transition-state theory on r2SCAN+rVV10 gives Au/Cu(110) (single adatom, 3% biaxial tensile strain) (remark: not checked against measurements) an adatom hop rate per path along the second-easiest diffusion direction at 25 °C of 1.9e-08 s⁻¹, an adatom hop rate per path along the second-easiest diffusion direction at 100 °C of 0.00020 s⁻¹, an adatom hop rate per path along the second-easiest diffusion direction at 250 °C of 7.6 s⁻¹ and an adatom hop rate per path along the second-easiest diffusion direction at 400 °C of 2600 s⁻¹.
transition-state theory on r2SCAN+rVV10 gives a single In adatom on Si(100)-(2×1), with one OH and one H on each dimer, and every OH on the same side of the row (remark: this method missed its lab check on barriers; the search for paths was incomplete; may depend on the cell and k-mesh) an adatom hop rate per path along the second-easiest diffusion direction at 25 °C of 26 s⁻¹, an adatom hop rate per path along the second-easiest diffusion direction at 100 °C of 3700 s⁻¹, an adatom hop rate per path along the second-easiest diffusion direction at 250 °C of 1e+06 s⁻¹ and an adatom hop rate per path along the second-easiest diffusion direction at 400 °C of 2.3e+07 s⁻¹.